DFT results

Task: estimate the optPBE-vdW result for Rb2Mg2AsSb [P4mm].
Answer: formation enthalpy -0.7 eV atom⁻¹

Task: estimate the HSE06 result for K3RbAu2P2 [Pm].
Answer: formation enthalpy -0.5 eV atom⁻¹

Q: What does PBEsol give for MgBe3Se3Te [Pmm2]?
A: The formation enthalpy is -0.7 eV atom⁻¹.

Task: estimate the r2SCAN result for orthorhombic yttrium hypocarbide [#63].
Answer: formation enthalpy -0.4 eV atom⁻¹